Calculated properties

Calculations on a Pca2_1 ZrO2 (101) slab in vacuum (8 cation layers) (polar axis ∥ c, 1×2 cell (74 Å²), OH⁻ adsorption on the (+) face and H⁺ adsorption on the (−) face, 1 each per cell) with one-shot HSE06 on r2SCAN+rVV10 orbitals and geometries (remark: not checked against measurements) yield a parent bulk phase energy with the monoclinic (P21/c) bulk set to zero of 62.4 meV per cation.
Calculations on a substrate-free HfO2 film 2 cation layers thick, cut parallel to the (101) plane of the tetragonal P42/nmc crystal (reference cell for hkl: 3.6 × 3.6 × 5.2 Å, adsorbate loading per face: 4 H2O per 45 Å²) with HSE06 on r2SCAN+rVV10 geometries (remark: not checked against measurements) yield a parent bulk phase energy with the monoclinic (P21/c) bulk set to zero of 154.7 meV per cation.